DFT results

1. wurtzite GaN (space group P63mc), Cd on Ga's site next to Ge on Ga's site, charge +1, spin 1/2, about C1 symmetry, nucleus: Ga with 4 N at 1.93 to 1.95 Å, 1.95 Å from the atom with the most spin, the lower in isotropic coupling's size of 2 such: DD-PBE0 on HSE06 geometries (remark: the isotropic part lacks core polarization) isotropic ⁶⁹Ga hyperfine coupling a -78.5 MHz, axial ⁶⁹Ga hyperfine coupling b (A∥ = a + 2b) 1.59 MHz